First-principles data

1. m-HfO2, S_O-La_Hf associate, charge 0, spin 1/2, on the O site with 3 Hf at a mean 2.08 Å, about C1 symmetry: DD-PBE0 on HSE06 geometries (remark: this charge is never the stable one) net spin on all the Hf atoms 0.00 electrons, net spin on all the La atoms 0.03 electrons, net spin on all the O atoms 0.43 electrons, net spin on all the S atoms 0.55 electrons
2. ordered Hf0.5Zr0.5O2 (No. 7), W_Hf-La_Zr associate, polar orthorhombic phase, Hf and Zr in alternate (001) planes, charge -3, spin 1, about C1 symmetry: DD-PBE0 on HSE06 geometries net spin on all the Hf atoms 0.07 electrons, net spin on all the La atoms 0.01 electrons, net spin on all the O atoms 0.45 electrons, net spin on all the W atoms 1.51 electrons, net spin on all the Zr atoms -0.03 electrons
3. hexagonal La2O3 (P-3m1), Hf on La's site next to a vacancy of La, charge -1, spin 1/2, about C1 symmetry: DD-PBE0 on HSE06 geometries (remark: this charge is never the stable one; not fully relaxed) net spin on all the Hf atoms -0.01 electrons, net spin on all the La atoms -0.01 electrons, net spin on all the O atoms 1.02 electrons
4. HfSiO4 (I41/amd), Sb on Hf's site, charge 0, spin 1/2, about D2d symmetry: DD-PBE0 on HSE06 geometries (remark: this charge is never the stable one) net spin on all the Hf atoms 0.00 electrons, net spin on all the O atoms 0.61 electrons, net spin on all the Sb atoms 0.36 electrons, net spin on all the Si atoms 0.03 electrons
5. bixbyite In2O3 (No. 206), Mg_In-Hf_In associate, charge +1, spin 1/2, on the In site with 6 O at a mean 2.18 Å and the In site with 6 O at a mean 2.19 Å, about C1 symmetry: r²SCAN on HSE06 geometries net spin on all the Hf atoms 0.00 electrons, net spin on all the In atoms -0.03 electrons, net spin on all the Mg atoms -0.01 electrons, net spin on all the O atoms 1.03 electrons
6. cubic Y2O3 (No. 206), Zr_Y-Hf_Y associate, charge +1, spin 1/2, on the Y site with 6 O at a mean 2.28 Å and the Y site with 6 O at a mean 2.28 Å, about C1 symmetry: r²SCAN on HSE06 geometries net spin on all the Hf atoms 0.01 electrons, net spin on all the O atoms 0.39 electrons, net spin on all the Y atoms 0.31 electrons, net spin on all the Zr atoms 0.29 electrons
7. β-Si3N4 (No. 176), Mg_Si-Hf_Si associate, charge -1, spin 1/2, about Cs symmetry: PBEsol on HSE06 geometries net spin on all the Hf atoms 0.00 electrons, net spin on all the Mg atoms 0.00 electrons, net spin on all the N atoms 0.98 electrons, net spin on all the Si atoms 0.02 electrons